Calculated properties

| Formula | Symmetry | System | Theory | Result |
|---|---|---|---|---|
| (11-20)-oriented 2H-LiNbS<sub>2</sub> surface | - | 8.4 Å thick | DFT (PBE) | valence band maximum below the vacuum level 4.1 eV |
| In4 N1 Sb3 | P-43m, #215 | - | DFT (r2SCAN) | a-axis lattice constant 6.161 Å; density ρ 5.954 g/cc; avg. NN distance r<sub>NN</sub> 2.477 Å; average In nearest-neighbor distance 2.267 Å |
| K2Te | Fm-3m | (111) surface, 14.3 Å film | rSCAN | valence band maximum below the vacuum level 3.7 eV |
| magnesium zinc oxide (MgZn<sub>2</sub>O<sub>3</sub>) | P3m1, #156 | (11-20) surface plane, 9.7 Å thick | rigid-ion Morse (force field) | specific surface energy 1.3 J m⁻² |